DFT results

Compound; System; Method; Remark; Energy of the defect at the boundary minus that of the same defect in bulk CoSi [eV]
diffusion of the Co self-interstitial along the coincidence interface of B20 CoSi(001) with Ti(0001); matched at 6:15 surface cells, rotated by 0°, Ti strained by 3.4% and -0.5%; r2SCAN; "this method missed its lab check; an idealized interface; the host has moments that may be an artifact; not relaxed in its magnetic state; r2SCAN probably overstates its magnetism; may not be fully relaxed; the interface was relaxed in a higher electronic state"; -4.72